Simulation summary

- CH3C(CH2)CH2 adspecies on the Al termination of CuAl2(001) (theta phase): optB88-vdW//rev-vdW-DF2 (remark: the same calculation in rev-vdW-DF2 missed its lab check) ΔE_form (ref. CH4(g) and H2(g)) 2.44 eV